Computed values

BaSrCdAs$_2$ (P3m1), at the lattice parameters of BaSrZnAs$_2$ / PBEsol (remark: doubtful: the gap is so narrow that the bands may be crossed or inverted) / calculated band-gap energy: 0.02 eV
Mn$_2$InB$_2$ (Cmmm), at the lattice parameters of Mn$_2$AlB$_2$ / LDA / calculated band-gap energy: 0.00 eV
low cristobalite (SiO$_2$), uniaxial strain ε = -1% along [110] / PBE / calculated band-gap energy: 5.53 eV [measured: unstrained SiO2 (amorphous, fused silica): band gap = 9.0 eV (298 K)]
Co2AlBi (P21), -1% uniaxial strain along [010] / PBE / calculated band-gap energy: 0.00 eV